First-principles data

We ran ωB97X-D3(BJ) on gaseous CFCl2Br⁺ (doublet, in loosely held pieces, cation of: bromodichlorofluoromethane) and found that its Hirshfeld spin population on each Cl atom is 0.00 and its Hirshfeld spin population on the Br atom is 1.00.